Simulation summary

formula; case; method; remark; outward kinetic energy left to the HfBrO2 once it has escaped (estimated after a recoil of 22.05 eV) [eV]; outward kinetic energy left to the HfBrO2 once it has escaped (estimated after a recoil of 22.37 eV) [eV]; outward kinetic energy left to the HfBrO2 once it has escaped (estimated after a recoil of 26.6 eV) [eV]
reconstructed bare m-HfO2 (001), with O swapped for 2 Br at 0.9 nm⁻²; recoil ejection of HfBr from the surface, kick along the outward normal to the group HfBr as a whole with ligands that it shared with its neighbours, which has 4 Hf-O and 1 Hf-Br bonds to the surface and whose Hf lies 1.93 Å below the highest atom, 1.06 nm² cell at 0 K; r2SCAN molecular dynamics; not checked against measurements; 1.11; 1.71; 6.91